Within r²SCAN, LaPN2 (C2/c) is found to have a mean Bader charge (La) of 2.07 e, a mean Bader charge (P) of 1.83 e and a mean Bader charge (N) of -1.95 e. La2W2N5 (P4/mmm) was studied in r²SCAN, where its calculated band gap with spin-orbit coupling equals 0.00 eV.